## CuAl2 (I4/mcm), free-standing 3.11 nm thick (110) film, 29 atomic layers, both faces Al-terminated and cut 1.35 Å above the next Al layer, with 4.9 H atoms/nm² adsorbed in an ordered layer on the top face, 300 K, current along [001]
r²SCAN results
remark: not checked against measurements
ballistic conductance per unit width for a Fermi level shift of -0.2 eV: 28.0 G₀/nm
ballistic conductance per unit width for a Fermi level shift of -0.1 eV: 29.7 G₀/nm
ballistic conductance per unit width for a Fermi level shift of +0.1 eV: 28.8 G₀/nm
ballistic conductance per unit width for a Fermi level shift of +0.2 eV: 28.6 G₀/nm